DD-r2SCAN run on alpha-Al2O3 (space group R-3c), H-Mg pair (H_i–Mg_Al), net spin 1 μB at charge -1 and 0 μB at charge -2, in a metastable form at charge -1 (remark: one charge is never the lowest (negative U); the pair isn't bound at some charges; such values missed their lab check) finished: relaxation energy in charge state -1, from the equilibrium geometry of charge state -2 = 2.77 eV, Huang–Rhys factor in charge state -1, starting from the geometry of charge state -2 = 48, effective vibrational quantum ħΩ at charge -1 along the generalized coordinate Q between charge states -1 and -2 = 54 meV, relaxation energy in charge state -2, from the equilibrium geometry of charge state -1 = 2.65 eV, Huang–Rhys factor in charge state -2, starting from the geometry of charge state -1 = 45, effective vibrational quantum ħΩ at charge -2 along the generalized coordinate Q between charge states -1 and -2 = 54 meV